compound & space group & system & method & remark & result \\
\hline
bare (110)-oriented tungsten surface & - & C atom (bonded to 2 H and 2 C) of intact adsorbed butanal, coverage 0.88 per nm² & RPBE ΔSCF on r²SCAN+rVV10 geometries & not checked against measurements & core-level C 1s binding-energy shift (relative to C bonded to 2 H and 2 C in gaseous butanal, 1.52 and 1.52 Å from its heavy neighbours, after adding the adsorbate-free surface's work function) -1.08 eV \\
ordered Hf₀.₅Zr₀.₅O₂ & Pc, monoclinic & nearest-neighbor C_O–Sr_Hf pair, polar orthorhombic phase, Hf and Zr in alternate (001) planes, charge -2, on the O site with 2 Hf at 2.12 to 2.24 Å and 2 Zr at 2.15 to 2.26 Å, atom: C with 1 O at 1.56 Å, 2 Zr at 2.10 to 2.32 Å, 1 Hf at 2.11 Å and 1 Sr at 2.54 Å, part of the defect & PBEsol ΔSCF on r²SCAN geometries & such values missed their lab check & C 1s core-level shift with respect to C_O in the -2 charge state 2.15 eV \\
hydroxyl-covered anatase TiO₂(001) with a terminal OH density of 4.7 × 10¹⁴ cm⁻² & - & C atom (bonded to 3 H and Al; one of 2 alike) of intact adsorbed AlMe2Cl, coverage 0.78 per nm² & r²SCAN ΔSCF on r²SCAN+rVV10 geometries & not checked against measurements; the real surface's full reconstruction is left out; at best metastable, as a reacted form is lower & C 1s core-level shift (CLS) referenced to C coordinated by 3 H and Al in the free AlMe2Cl molecule -1.56 eV; carbon 1s initial-state core-level shift relative to C bonded to 3 H and Al in gaseous AlMe2Cl -0.52 eV; final-state (screening) contribution to the C 1s core-level shift relative to C bonded to 3 H and Al in gaseous AlMe2Cl -1.04 eV \\
Ru(0001) slab with H adatoms in threefold fcc sites at full monolayer coverage & - & C atom (in a molecule with no bond to the surface; bonded to H and 2 C; one of 4 alike) of intact adsorbed benzotriazole, coverage 0.99 per nm² & RPBE ΔSCF on r²SCAN+rVV10 geometries & not checked against measurements; a charge-transfer final state, so the main line may lie higher & core-level C 1s binding-energy shift (relative to C bonded to H and 2 C in gaseous benzotriazole, a mean over 4 such atoms, after adding the adsorbate-free surface's work function) -1.49 eV \\
(101) surface of α-cristobalite SiO₂ bearing 2.4 trimethylsiloxy and 2.4 OH groups per square nanometer & - & C atom (in a molecule with no bond to the surface; bonded to 3 H and C; one of 3 alike) of intact adsorbed tBuCOOH, coverage 0.61 per nm² & PBEsol ΔSCF on r²SCAN+rVV10 geometries & not checked against measurements; one of several forms of this termination; at best metastable, as a reacted form is lower & core-level C 1s binding-energy shift (relative to C bonded to 3 H and C in gaseous tBuCOOH, a mean over 3 such atoms) -0.81 eV \\
hydroxylated bixbyite In2O3(111), with 3.4 bridging OH per nm² & - & C atom (in C5HF6O2; bonded to 3 F and C; C-F 1.32 to 1.35 Å, C-C 1.55 Å) of reacted hexafluoroacetylacetone (enol) (split into C5HF6O2 (on In) and H (on O)), coverage 0.56 per nm² & r²SCAN ΔSCF on r²SCAN+rVV10 geometries & not checked against measurements; other products may be lower; less sure, as electrons probably drifted into a level that the hole pulls down & C 1s photoelectron binding-energy shift ΔE_b measured from the C of a free hexafluoroacetylacetone (Hhfac) molecule that is bonded to 3 F and C at heavy-atom distances of 1.34, 1.34, 1.34 and 1.52 Å -2.36 eV; final-state (screening) part of the C 1s shift (relative to C bonded to 3 F and C in gaseous Hhfac, 1.34, 1.34, 1.34 and 1.52 Å from its heavy neighbours) -1.23 eV \\
SiO₂/4H-SiC stack with (0001) and (000-1) interfaces & - & C atom (bonded to 4 Si at 1.87 to 1.88 Å; 3.2 Å from the defect's centre; 3.8 Å into the 4H-SiC from the interface at the Si face (0001) of 4H-SiC) at a C vacancy (charge 0; 6.4 Å into the 4H-SiC from the interface at the Si face (0001) of 4H-SiC) in a stack & HSE06 ΔSCF & atoms' shifts narrowly missed their lab check; one small model of the interface & C 1s binding energy shift with respect to the average in the interior of defect-free 4H-SiC -0.12 eV \\
ZrO₂(1̄11) (monoclinic, hydroxylated, bridging OH at 4.5 nm⁻²) & - & C atom (in C6H17N2OZr; bonded to 3 H and N; one of 2 alike) of the adsorbed product of the step O-Zr(NEtMe)3* + H2O → O-Zr(NEtMe)2(OH)* + HNEtMe (earlier: Zr(NEtMe)4 binds at O-H and loses NEtMe as HNEtMe), coverage 0.75 per nm² & PBEsol ΔSCF on r²SCAN+rVV10 geometries & not checked against measurements; the product may have lower forms & C 1s core-level binding-energy shift relative to C bonded to 3 H and N in gaseous Zr(NEtMe)4, averaged over 4 such atoms -0.64 eV \\
bare cubic TaN(100), distorted & - & C atom (bonded to H and 2 C, and to Ta of the surface; C-C 1.37 to 1.49 Å, C-surface Ta 2.78 Å; one of 2 alike) of intact adsorbed pyridine, coverage 0.65 per nm² & r²SCAN ΔSCF on r²SCAN+rVV10 geometries & not checked against measurements; the thin slab distorts; the surface is metastable, as it has a lower form; the slab is probably too thin, so it may be 0.4 eV off & core-level C 1s binding-energy shift (relative to C bonded to H and 2 C in gaseous pyridine, the lower in binding energy of 2 such, after adding the adsorbate-free surface's work function) -2.82 eV; initial-state part of the C 1s shift (relative to C bonded to H and 2 C in gaseous pyridine, the lower in binding energy of 2 such, after adding the adsorbate-free surface's work function) 0.07 eV; final-state (screening) part of the C 1s shift (relative to C bonded to H and 2 C in gaseous pyridine, the lower in binding energy of 2 such, after adding the adsorbate-free surface's work function) -2.89 eV \\
bare (111)-oriented iridium surface & - & C atom (in C10H9Co2O4; bonded to C, and to 3 Ir of the surface) of reacted dicobalt hexacarbonyl tert-butylacetylene (split into C10H9Co2O4 (on Ir), 2 × CO (on Ir) and H (on Ir)), coverage 0.63 per nm² & PBEsol ΔSCF on r²SCAN+rVV10 geometries & not checked against measurements; other products may be lower & core-level C 1s binding-energy shift (relative to C bonded to H, C and 2 Co in gaseous CCTBA, after adding the adsorbate-free surface's work function) -0.36 eV \\
bare (111)-oriented copper surface & - & C atom (bonded to 2 C and Si) of intact adsorbed SiPh(OMe)3, coverage 0.67 per nm² & RPBE ΔSCF on r²SCAN+rVV10 geometries & not checked against measurements & core-level C 1s binding-energy shift (relative to C bonded to 2 C and Si in gaseous SiPh(OMe)3, after adding the adsorbate-free surface's work function) -0.76 eV \\
(2×1)-reconstructed Si(100) surface with one Si–OH and one Si–H per dimer, all Si–OH on the same side of the row & - & C atom (in a molecule with no bond to the surface; bonded to O and 2 C) of intact adsorbed acetone, coverage 0.85 per nm² & r²SCAN ΔSCF on r²SCAN+rVV10 geometries & not checked against measurements; the surface is metastable, as it has a lower form; at best metastable, as a reacted form is lower; less sure, as electrons probably drifted into a level that the hole pulls down; a charge-transfer final state, so the main line may lie higher & core-level C 1s binding-energy shift (relative to C bonded to O and 2 C in gaseous acetone) -1.92 eV; final-state (screening) part of the C 1s shift (relative to C bonded to O and 2 C in gaseous acetone) -3.46 eV \\
bare GaAs(110) & - & C atom (bonded to H and 2 O) of intact adsorbed HCOOH, coverage 0.74 per nm² & HSE06 ΔSCF on r²SCAN+rVV10 geometries & not checked against measurements; less sure, as electrons probably drifted into a level that the hole pulls down & C 1s core-electron binding energy shift (ΔCEBE) from C attached to H and 2 O in gaseous HCOOH -2.00 eV \\
clean (100)-oriented TiN surface & - & C atom (bonded to O and Co, and to Ti of the surface; one of 2 alike) of intact adsorbed CoCp(CO)2, coverage 0.86 per nm² & PBEsol ΔSCF on r²SCAN+rVV10 geometries & not checked against measurements; partly dissociated, with a bond stretched by over 18% & C 1s binding energy plus the adsorbate-free surface's work function, minus the 1s binding energy of C bonded to O and Co in gas-phase CoCp(CO)2 -3.90 eV \\
bare Al(111) & - & C atom (in CO; bonded to O, and to Al of the surface) of the adsorbed product of the step CCTBA → CO* + C11H10Co2O5* (CCTBA dissociates at its Co-C bond), coverage 0.91 per nm² & r²SCAN ΔSCF on r²SCAN+rVV10 geometries & not checked against measurements; the product may have lower forms & core-level C 1s binding-energy shift (relative to C bonded to O and Co in gaseous CCTBA, a mean over 6 such atoms, after adding the adsorbate-free surface's work function) -3.39 eV; initial-state part of the C 1s shift (relative to C bonded to O and Co in gaseous CCTBA, a mean over 6 such atoms, after adding the adsorbate-free surface's work function) -0.01 eV; final-state (screening) part of the C 1s shift (relative to C bonded to O and Co in gaseous CCTBA, a mean over 6 such atoms, after adding the adsorbate-free surface's work function) -3.38 eV \\
β-Si₃N₄(0001):F,NH (6.0 and 6.0 nm⁻²) & - & C atom (bonded to 3 H and Al; one of 2 alike) of intact adsorbed AlMe2(OiPr), coverage 0.67 per nm² & PBEsol ΔSCF on r²SCAN+rVV10 geometries & not checked against measurements; at best metastable, as a reacted form is lower & C 1s core-level shift with respect to C bound to 3 H and Al in gaseous dimethylaluminum isopropoxide -1.23 eV \\
hydroxylated monoclinic HfO2(-111), with 2.3 terminal OH and 2.3 bridging OH per nm² & - & C atom (bonded to O and Co, and to O of the surface) of intact adsorbed Co(CO)3(NO), coverage 0.76 per nm² & HSE06 ΔSCF on r²SCAN+rVV10 geometries & not checked against measurements; a bond of the surface opens; less sure, as electrons probably drifted into a level that the hole pulls down & C 1s core-level shift (CLS) from the C with O and Co as bonded neighbors in an isolated Co(CO)₃(NO) molecule -1.53 eV \\
bare Pt(111) & - & C atom (bonded to 3 H and C) of intact adsorbed acetic acid, coverage 0.94 per nm² & PBEsol ΔSCF on r²SCAN+rVV10 geometries & not checked against measurements; the hole is probably overscreened in this small cell; a charge-transfer final state, so the main line may lie higher & C 1s binding energy shift with respect to C bound to 3 H and another C in gaseous AcOH (adsorbate-free surface's work function added) -0.31 eV \\
amorphous Al2O3 with 7.2 OH per nm² & - & C atom (bonded to 2 H and 2 C; C-C 1.52 to 1.53 Å) of intact adsorbed BuPO3H2, coverage 0.45 per nm² & r²SCAN ΔSCF on r²SCAN+rVV10 geometries & not checked against measurements; one small patch, and a learned potential made the glass; the surface is metastable, as it has a lower form & core-level C 1s binding-energy shift (relative to C bonded to 2 H and 2 C in gaseous BuPO3H2, 1.52 and 1.52 Å from its heavy neighbours) -0.68 eV; initial-state part of the C 1s shift (relative to C bonded to 2 H and 2 C in gaseous BuPO3H2, 1.52 and 1.52 Å from its heavy neighbours) 0.14 eV; final-state (screening) part of the C 1s shift (relative to C bonded to 2 H and 2 C in gaseous BuPO3H2, 1.52 and 1.52 Å from its heavy neighbours) -0.82 eV \\
bare (111)-oriented silver surface & - & C atom (in C2H5Zn; bonded to 3 H and C) of the adsorbed product of the step ZnEt2 → ZnEt* + Et*, coverage 0.87 per nm² & PBEsol ΔSCF on r²SCAN+rVV10 geometries & not checked against measurements; the product may have lower forms; a charge-transfer final state, so the main line may lie higher & C 1s core-level shift vs. C bonded to 3 H and C in gaseous DEZ (adsorbate-free surface work function added) -1.38 eV \\
zinc-blende ZnS(110), with one H2S for each top Zn, a third of them split into SH and H & - & C atom (in C2H6In; bonded to 3 H and In; one of 2 alike) of the adsorbed product of the step S-H* + InMe3 → S-InMe2* + CH4, coverage 0.82 per nm² & r²SCAN ΔSCF on r²SCAN+rVV10 geometries & not checked against measurements; the surface is metastable, as it has a lower form; the product may have lower forms & C 1s XPS chemical shift vs. gas-phase In(CH3)3 (C bonded to 3 H and In) -0.84 eV; ΔE_IS(C 1s) relative to C bonded to 3 H and In in gaseous InMe3 0.34 eV; screening part of the carbon 1s chemical shift, ref. C bound to 3 H and In in gaseous TMIn -1.18 eV \\
diamond (C) & - & Re_C, charge -1, atom: C with 3 C at 1.50 Å and 1 Re at 1.84 Å, 1.8 Å from the defect & r²SCAN ΔSCF & such values missed their lab check; one k-point can split like atoms by about 0.3 eV & C 1s core-level shift (CLS) referenced to the ideal bulk crystal -2.68 eV; C 1s BE shift due to initial-state effects, relative to the perfect lattice -2.54 eV; final-state contribution to the C 1s core-level shift relative to the perfect crystal -0.14 eV \\
bare Co(0001) & - & C atom (bonded to O and Ru, and to 2 Co of the surface) of intact adsorbed tricarbonyl(1,3-cyclohexadiene)ruthenium, coverage 1.19 per nm² & r²SCAN ΔSCF on r²SCAN+rVV10 geometries & not checked against measurements & core-level C 1s binding-energy shift (relative to C bonded to O and Ru in gaseous Ru(chd)(CO)3, after adding the adsorbate-free surface's work function) -2.61 eV; initial-state part of the C 1s shift (relative to C bonded to O and Ru in gaseous Ru(chd)(CO)3, after adding the adsorbate-free surface's work function) 0.66 eV; final-state (screening) part of the C 1s shift (relative to C bonded to O and Ru in gaseous Ru(chd)(CO)3, after adding the adsorbate-free surface's work function) -3.27 eV \\
bare Rh(111) & - & C atom (in C5H7O2; bonded to O and 2 C, and to Rh of the surface; one of 2 alike) of the adsorbed product of the step Cu(acac)2 → Cu(acac)* + acac*, coverage 1.01 per nm² & PBEsol ΔSCF on r²SCAN+rVV10 geometries & not checked against measurements; the product may have lower forms & C 1s BE shift from C with 4 bonded H neighbors in CH₄ vapor (WF of the adsorbate-free surface added) -0.40 eV \\